Simulation summary

oxygen–indium neutral-atom pair in isolation, lowest electronic state found, relative to the separate atoms / scalar-relativistic CCSD(T) (remark: not checked against measurements) / V(r = 0.2 Å): 7387.1 eV / V(r = 0.25 Å): 4567.1 eV / V(r = 0.3 Å): 2987.1 eV / V(r = 0.35 Å): 2061.6 eV / V(r = 0.4 Å): 1483.9 eV / V(r = 0.45 Å): 1088.3 eV
BBB/NbSi₂(10-12) (Si-terminated) / rev-vdW-DF2 (remark: the surface itself rearranges) / adsorbate net charge from Bader charge analysis: -2.33 e / work-function difference between the surface with and without the adsorbate, one adsorbate per 1.53 nm²: -0.10 eV / top harmonic vibrational frequency of the adsorbed species: 856 cm⁻¹
α-cristobalite SiO2(101) with 4.9 Si-CH3 per nm², band of the antisymmetric C-H stretch of CH3 bonded to Si (16 modes per cell), 1.6 nm² cell / PBEsol (remark: not checked against measurements; rough, from few k-points) / per-cell infrared absorption intensity summed over x and y in the surface plane: 83 km/mol
5-atom Mn cluster on the bare TiN(100) surface, unreacted with the surface / r²SCAN+rVV10 (remark: this method missed its lab check) / energy of the heaped or upright form less the flat-lying form: -0.35 eV
the reaction cyclo[CH2CH2CH2CH2CH]* → cyclo[CH2CH2CH2CHCH]* + H* on N-terminated ε-TaN(10-11) / optB88-vdW//rev-vdW-DF2 (remark: the same calculation in rev-vdW-DF2 missed its lab check) / intrinsic activation energy of the surface step, from the adsorbed reactant: 0.30 eV
GaP, substitutional germanium on the gallium site (Ge_{Ga}), charge +1, no free-carrier scattering, 1e20 defects/cm³ / HSE06 (partly with r²SCAN force constants) + T-matrix and Boltzmann transport (remark: the same calculation in r2SCAN missed its lab check on dopants that give free carriers; the defect's scattering is probably a little low) / κ_lat at 300 K with the defect modeled as a pure force-constant perturbation: 103 W/m·K
first-formed intermediate in the aqueous reaction of HF with the SiGe model cluster SiH₂(OH)-GeH₃ that cleaves the silicon–germanium bond, 3 further explicit waters, etchant at 1 mol/L, associative path; at this point: adduct / B3LYP-D4/C-PCM / Si–Ge_LG distance (LG: leaving group): 2.410 angstrom / length of the new Si-F bond: 1.867 angstrom / ∠(new ligand–central atom–leaving group): 86 degrees
gas-phase dissociative electron attachment e⁻ + PH2Et → PHEt + H⁻ / r²SCAN-D4//ωB97X-D3(BJ) (remark: not checked against measurements) / thermochemical reaction threshold ΔE(0 K): 2.63 eV